Calculated properties

According to r²SCAN, the (110) surface of Sc2TiRh3 [P4/mmm] (8.8 Å film) has a surface energy of 1.68 J/m2.

At the HSE06 level, a (101̄0) slab of hexagonal Sc₃RhGa₃Si₂ [P6̄2m] (thickness t = 17.0 Å) (remark: doubtful: it includes the strain energy of another functional's geometry) shows a surface energy of 1.40 J/m2.

At the r2SCAN+rVV10 level, a (100) slab of tetragonal V₇Cr [I4/mmm] (thickness t = 4.2 Å) shows a surface energy of 3.02 J/m2.

At the PET-MAD-S 1.6 (machine-learned potential) level, a (100) slab of monoclinic Ba₃Pd₇In₂ [C2/m] (thickness t = 9.4 Å) shows a surface energy of 0.89 J/m2.

At the PET-MAD-S 1.6 (machine-learned potential) level, a (101) slab of tetragonal BaIr₂B₂ [I4/mmm] (thickness t = 3.7 Å) shows a surface energy of 1.49 J/m2.

According to HSE06, a (100) slab of monoclinic Fe₈Co₂Si [C2/m] (thickness t = 13.7 Å) (remark: doubtful: it includes the strain energy of another functional's geometry) has a surface energy of 2.38 J/m2.

At the SevenNet-0 (machine-learned potential) level, a (010) slab of orthorhombic Y₃Sc₂InN₆ [Cmmm] (thickness t = 14.2 Å) shows a surface energy of 1.00 J/m2.

According to HSE12, a (112̄0) slab of hexagonal BaAg₂ [P6/mmm] (thickness t = 7.2 Å) (remark: doubtful: it includes the strain energy of another functional's geometry) has a surface energy of 0.57 J/m2.

At the PBEsol level, a (110) slab of tetragonal ScPt₂In [P4/mmm] (thickness t = 21.9 Å) shows a surface energy of 0.98 J/m2.

At the PET-OMat-S (machine-learned potential) level, a (110) slab of tetragonal Co₄Pt₅Cu [P4/mmm] (thickness t = 7.6 Å) shows a surface energy of 2.09 J/m2.

At the r²SCAN level, a (100) slab of tetragonal Ni₄Zn₃Ge [I4/mmm] (thickness t = 3.8 Å) shows a surface energy of 1.56 J/m2.

According to r2SCAN+D3(BJ), a (112̄0) slab of hexagonal Ta₃VN₄ [P6̄m2] (thickness t = 5.8 Å) (remark: doubtful: it includes the strain energy of another functional's geometry) has a surface energy of 3.58 J/m2.

At the HSE06 level, a (001) slab of orthorhombic Pt₆Cu₅Sb [Immm] (thickness t = 11.9 Å) (remark: doubtful: it includes the strain energy of another functional's geometry) shows a surface energy of 1.88 J/m2.

At the PBEsol level, the (110) surface of SnCoGe [F-43m] (10.4 Å film) shows a surface energy of 1.12 J/m2.

According to r2SCAN+SOC, the (11-20) surface of LaIrGe [P63/mmc] (4.3 Å film) (remark: doubtful: it includes the strain energy of another functional's geometry) has a surface energy of 1.16 J/m2.

According to SevenNet-l3i5 (machine-learned potential), the (010) surface of YSc4Hf [Amm2] (9.8 Å film) has a surface energy of 1.02 J/m2.

According to HSEsol, a (100) slab of orthorhombic PtSnTe [Pca2₁] (thickness t = 9.7 Å) (remark: doubtful: it includes the strain energy of another functional's geometry) has a surface energy of 0.93 J/m2.

At the SevenNet-0 (machine-learned potential) level, the (10-11) surface of U2PN2 [P-3m1] (8.7 Å film) shows a surface energy of 1.64 J/m2.

According to HSE06, a (100) slab of tetragonal ordered PbSe₀.₅Te₀.₅ [I4₁/amd] (thickness t = 6.3 Å) has a surface energy of 0.09 J/m2.

At the TM level, a (001) slab of orthorhombic NbPtGe [Pnma] (thickness t = 15.0 Å) (remark: doubtful: it includes the strain energy of another functional's geometry) shows a surface energy of 2.25 J/m2.

According to PET-OMat-S (machine-learned potential), the (100) surface of GaI2 [C2] (8.2 Å film) has a surface energy of 0.02 J/m2.

According to rMS-RPBEl, the (0001) surface of In2Se [P-3m1] (11.1 Å film) (remark: doubtful: it includes the strain energy of another functional's geometry) has a surface energy of 0.21 J/m2.

At the PBEsol level, a (101̄0) slab of hexagonal Ca₃PtGa₃Sn₂ [P6̄2m] (thickness t = 6.2 Å) shows a surface energy of 0.86 J/m2.

At the PET-MAD-S 1.6+D3(BJ) (machine-learned potential) level, a (100) slab of tetragonal KAg₂VO₄ [I4̄2m] (thickness t = 14.5 Å) shows a surface energy of 0.54 J/m2.